Calculated properties

PBEsol predicts that orthorhombic Ba1 Co1 N1 Pd1 Sr1 in Imma has a computed energy band gap of 0.0 eV.

PBEsol gives monoclinic sodium gold barium selenide NaAuBaSe<sub>2</sub> in P2/c a formation enthalpy of -1.2 eV/atom.